Q: What does PBE give for Ce2Pt2CdPb [Cm]?
A: The shortest distance from Ce to its first shell of neighbours is 2.817 Å and the longest distance from Ce to its first shell of neighbours is 2.984 Å.